Calculated properties

[r2SCAN] RhSi [Pnma, #62], Sn dissolved, rich limits from the elemental reference phases or the onset of spontaneous vacancy formation, neglecting secondary compound phases (remark: this method missed its lab check): Q (V_Si mechanism, equilibrium, Rh-rich, from the most stable site) = 2.46 eV, Q (V_Si mechanism, equilibrium, Si-rich, from the most stable site) = 4.15 eV
[r2SCAN] NiSi₂ [Fm3̄m, #225], La dissolved, rich limits from the elemental reference phases or the onset of spontaneous vacancy formation, neglecting secondary compound phases (remark: this method missed its lab check; this route is in doubt): Q (V_Si mechanism, equilibrium, Ni-rich, from the most stable site) = -1.01 eV, Q (V_Si mechanism, equilibrium, Si-rich, from the most stable site) = -0.84 eV
[r2SCAN] RuSi [Pm3̄m, #221], Ni dissolved, rich limits from the elemental reference phases or the onset of spontaneous vacancy formation, neglecting secondary compound phases (remark: this method missed its lab check; may not be converged with the cell's size; this route is in doubt): Q (V_Si mechanism, equilibrium, Ru-rich, from the most stable site) = 3.10 eV, Q (V_Si mechanism, equilibrium, Si-rich, from the most stable site) = 3.83 eV
[r2SCAN] ZrSi₂ [Cmcm, #63], Ge dissolved, rich limits from the elemental reference phases or the onset of spontaneous vacancy formation, neglecting secondary compound phases (remark: this method missed its lab check): Q (V_Si mechanism, equilibrium, Zr-rich, from the most stable site) = 1.25 eV, Q (V_Si mechanism, equilibrium, Si-rich, from the most stable site) = 2.04 eV